DFT results

AlLaBaGeO6 (F-43m, #216), temperature: 300, mass of: La, mass: 50.0 | Boltzmann equation in r2SCAN, with La's mass set to 50 | r2SCAN Boltzmann-transport lattice thermal conductivity κ_lat at 300 K, averaged over x, y and z, with the mass of one element artificially changed 4.15 W m-1 K-1 | r2SCAN Boltzmann-transport lattice thermal conductivity κ_l along the best-conducting direction at 300 K after mass substitution on one element 4.15 W m-1 K-1 | minimum over directions of the lattice thermal conductivity κ_l at 300 K from r2SCAN Boltzmann transport with mass substitution on one element 4.15 W m-1 K-1 | ratio of κ_ph along the most conductive direction to that along the least conductive at 300 K with one element assigned a different mass (Boltzmann transport, r²SCAN meta-GGA) 1.00 | κ_lat (avg., isotopically pure, 300 K, r2SCAN-BTE, mass of one element modified) 4.16 W m-1 K-1 | mean phonon Γ/ω at 300 K (r2SCAN BTE, atomic mass of one species altered) 3.70 %
HgMg2Te3 (I-4m2, #119) | r2SCAN+rVV10 | computed E_g (direct) 1.48 eV